compound  space group  case  functional  remark  result
CoNi3Al2  P4mm  neutral Ni vacancy (site 2 of 3), 24-atom cell  PBEsol  doubtful  density of states N(E) averaged over approximately E_F ± 0.4 eV 0.931 states/eV per atom; total magnetic moment per cell 3.609 μ_B
InGa₃Te₂Se₂  R3m  neutral vacancy on the indium sublattice, 32-atom host supercell, chemical potentials taken from the elemental phases  rVV10  -  formation energy E_f 1.86 eV
LaPd₂Ga  R3̄m  substitutional zinc impurity at the gallium site, 1 of 8 replaced  HSE06  -  ΔE_sub 0.41 eV
Pd₆Sb₂P  P6̄2m  (101̄0)-oriented surface, 12.0 Å thin film  HSEsol  doubtful: it includes the strain energy of another functional's geometry  specific surface energy 0.84 J m-2
Na₂TiF₆  P3̄1m  -  r²SCAN  -  a-axis length 5.352 angstrom; lattice parameter c 4.619 angstrom
Sc₄Rh₂NiGa  R3̄m  (101̄0)-oriented surface, 5.2 Å thin film  r²SCAN  -  vacuum work function 3.37 eV
PtAuAg₂  R3̄m  (112̄0)-oriented surface, 5.6 Å thin film  PBEsol  -  vacuum work function 4.66 eV
moissanite-6H (SiC)  -  substitutional fluorine impurity at the carbon site (site 1 of 3), 1 of 24 replaced  r²SCAN  doubtful  total magnetic moment per cell 0.256 μ_B; maximum local spin moment 0.008 μ_B
YHfP₂  R3̄m  (112̄0)-oriented surface, 5.7 Å thin film  HISS+SOC  doubtful: it includes the strain energy of another functional's geometry  specific surface energy 1.72 J m-2
CaZn₂Bi₂  P3̄m1  (101̄1)-oriented surface, 10.4 Å thin film  HSE06  -  calculated band gap 0.68 eV
Mg₂HgZn₂S₅  Cm  neutral vacancy on the sulfur sublattice (next to 3 Mg and 1 Zn), 30-atom host supercell, chemical potentials taken from the elemental phases  SevenNet-l3i5 (machine-learned potential)  -  formation energy E_f 4.27 eV
HfSnO₄  I4̄m2  neutral vacancy on the tin sublattice, 30 atoms per supercell  HSE06  doubtful  calculated largest eigenvalue gap in the neighborhood of the Fermi level 2.423 eV
rhombohedral Bi  R3̄m  substitutional potassium impurity, 1 of 32 replaced  PBEsol  -  density of states N(E) averaged over approximately E_F ± 0.4 eV 0.386 states/eV per atom
Hf₂TlC MAX phase  -  (101̄0)-oriented surface, 14.3 Å thin film  r²SCAN  -  specific surface energy 2.42 J m-2
CaV₂O₆  C2/m  substitutional titanium impurity at the vanadium site, 1 of 6 replaced  GAM  -  calculated largest eigenvalue gap in the neighborhood of the Fermi level 2.433 eV; calculated occupied-unoccupied gap 0.283 eV
YSc₂AlN₄  C2/m  neutral vacancy on the scandium sublattice, 32 atoms per supercell  HSE06  doubtful: the moment doesn't fit the electron count, so bands are partly filled on this k-mesh  calculated largest eigenvalue gap in the neighborhood of the Fermi level 0.824 eV; calculated occupied-unoccupied gap 0.000 eV; total magnetic moment per cell 2.25 μ_B; maximum local spin moment 0.501 μ_B